First-principles data

tetragonal CsAcNb2O7 [P4/mmm] (temperature: 300) was studied in HSE06 hybrid DFT, where its largest eigenvalue of the κ_l tensor at 300 K (HSE06 + BTE) equals 3.88 W/m-K, its mean lattice contribution to the thermal conductivity at 300 K with all elements monoisotopic (Boltzmann equation, HSE06) equals 2.87 W/m-K, its 4ph share of the total scattering rate of heat-carrying phonons at 300 K (HSE06 phonon BTE) equals 18.0 %, its Λ_50 at 300 K (phonon BTE, HSE06) equals 3.0 nm, its phonon thermal conductivity along a at 300 K from the BTE with HSE06 force constants equals 3.88 W/m-K and its lattice contribution to the thermal conductivity along b at 300 K (Boltzmann transport, HSE06 hybrid functional) equals 3.88 W/m-K. orthorhombic Ba2ZnAs2 [Ibam] (bands: hse06, direction: fastest, kelvin: 300, field: 100, length: 50, screening: 0.0246) was studied in ensemble Monte Carlo (on r2SCAN's valleys corrected by HSE06, with an input set by hand) (remark: with an input chosen by hand), where its electron peak velocity v_peak equals 0.41 10⁷ cm/s, its applied field needed to bring electrons to 90% of their highest drift velocity equals 46 kV/cm, its (v_peak − v_d(2E_peak))/v_peak for electrons equals 17 %, its electron drift velocity v_d at E = 100 kV/cm equals 0.38 10⁷ cm/s, its mean electron energy ⟨E⟩ (F = 100 kV/cm) equals 0.305 eV and its average electron velocity over the first 50 nm at 100 kV/cm equals 0.57 10⁷ cm/s. orthorhombic Ti3NbC4 [Cmmm] was studied in r2SCAN meta-GGA, where its London magnetic penetration depth of the defect-free crystal equals 45 nm, its ξ_0 (clean limit, r2SCAN + any SOC correction) equals 750 nm, its λ⟨ω²⟩ (r2SCAN, with any SOC correction) equals 1157 meV² and its Allen-Dynes logarithmic average frequency ω_ln (r2SCAN, any SOC correction included) equals 42.6 meV. Within r2SCAN+rVV10, monoclinic Cu2ZnGeTe2S2 [C2] is found to have a crystallographic density D_x of 5.46 g/cm^3, a decomposition energy (negative if stable) of 56 meV atom⁻¹ and a cohesive energy E_c of 3.50 eV/atom. orthorhombic NaLiCrO4 [Cmcm] was studied in r2SCAN+U, where its shear modulus of elasticity equals 22 GPa and its E equals 58 GPa. Within rev-vdW-DF2, rhombohedral Pb4Sb3 [R-3m] is found to have a net spin moment of 0.00 μ_B/atom. Within r2SCAN meta-GGA, tetragonal Fe3CoAl4 (110) [P4/mmm] is found to have a workfunction of 4.64 eV. Within an optimally tuned hybrid (PBE-based, with a spin-orbit correction), Cd3Ti2O7 [Cmc21] is found to have a calculated smallest vertical gap minus fundamental gap at the optimally tuned hybrid level of 0.00 eV. monoclinic Li4Ni3Sn3Sb2O16 [Cm] was studied in r2SCAN+U (remark: without LO-TO splitting), where its highest phonon wavenumber at q = 0 (without LO–TO splitting) equals 758 cm-1. MgMn6Ge6 [Cmmm] (gap: HSE06, wavelength: 365, period: 100, width: 30, height: 150) was studied in Meep, on r2SCAN, where its wire-grid polarisation extinction ratio for 365 nm light equals 32.6 dB and its transmittance of the wire-grid polariser at a wavelength of 365 nm equals 65 %. tetragonal BeZnSn2As4 [I-4] was studied in r2SCAN meta-GGA, where its K_0 equals 65 GPa. Within HSEsol, tetragonal yttrium pyrogermanate is found to have a formation energy from the elements of -2.81 eV/atom.